Simulation summary

crystal & symmetry & method & remark & mixing enthalpy with respect to P-31m Ta2N and P-31m Ta2C [meV per atom] \\
\hline
Ta6C2N & P312 & PBEsol & doubtful: it includes the strain energy of another functional's geometry & -15.54 \\